DFT results

With r2SCAN+rVV10//rev-vdW-DF2, we obtain for CH3NC(CH3)NCH(ads) → CH3CNCH3(ads) + HCN(ads) on Ru(10-11) (remark: the same calculation in rev-vdW-DF2 missed its lab check) an activation energy from the adsorbed reactant of 0.57 eV.